First-principles data

Compound, System, Theory, Remark, up-polarity energy with respect to down polarity [J/m^2]
a shorted capacitor of polar (Pca21) Hf0.5Zr0.5O2 (111) between Ru(0001) electrodes, "6 cation planes thick, ordered alloy, hcp Ru strained to fit the film, abrupt single-domain model, polarization counted from cubic fluorite, with Mo in place of all the outermost cations and 1 O added for each outermost cation at its top interface", RPBE on r²SCAN+rVV10 geometries, not checked against measurements, -0.22